DFT results

La4Se3Si3Y2 (space group C2/m, #12) was studied in vdW-DF3-opt1 (remark: doubtful: it includes the strain energy of another functional's geometry), where its heat of formation equals -1.34 eV per atom.
AlCoNi6 (space group P4/mmm, #123) was studied in mBEEF, where its total magnetic moment per atom equals 0.67 μ_B/atom.
Within PBEsol, CuNiO2 (space group Pmmm) (+1% uniaxial strain along [010], other dimensions held) is found to have a N(E) within ~0.4 eV of E_F of 0.559 states/eV per atom, a strain-induced change in total energy of 0.770 meV per atom and a stress along the uniaxial loading direction (positive for tension) of 2.402 GPa.
Within HSE06, Ge2PbSeTe2 (space group Immm, #71) is found to have a computed E_gap of 0.76 eV.
Within PBEsol, Be5STe4 (space group Imm2, #44) is found to have a cell volume per atom of 20.4 Å3/atom.
GeTe3 (space group P4/mmm, #123) was studied in r²SCAN, where its cell volume per atom equals 29.9 Å3/atom.
CoGeTi (space group P-62m, #189) (P = 2.5 GPa) was studied in r²SCAN, where its N(E) within ~0.2 eV of E_F equals 0.586 states/eV per atom, its spin polarization near the Fermi level equals 13.13 % and its largest single-site spin moment (m_max) equals 0.605 Bohr magnetons.
Within revTPSS, lead(II) carbonate (PbCO3) (space group Pmmn, #59) (P = 2 GPa) (remark: doubtful) is found to have an orientationally averaged effective hole mass (harmonic average) of 2.480 m0.
Within PET-OMat-S (machine-learned potential), GaMnRu2 (space group R-3m, #166) (-0.75% (10-10) biaxial strain) is found to have a strain-induced change in total energy of 2.000 meV per atom and an average in-plane stress (σ_xx + σ_yy)/2 (tensile > 0) of -3.200 GPa.
Within HSE06+D3(BJ), S2Sb4Se3Te (space group Pm, #6) is found to have an energy at which optical absorption first reaches 10 per micrometre of 1.381 eV, a reflectance (589 nm) of 58.78 %, a n(589 nm) of 6.380, an imaginary refractive index (589 nm) of 2.729 and an imaginary refractive index (193 nm) of 1.664.
FeMgPdPt (space group Pmmm, #47) was studied in PBEsol, where its computed E_gap equals 0.00 eV.
Within MS-PBEl, Cu2Lu2PbSrTe6 (space group Amm2, #38) (remark: doubtful: it includes the strain energy of another functional's geometry) is found to have a heat of formation of -0.93 eV per atom.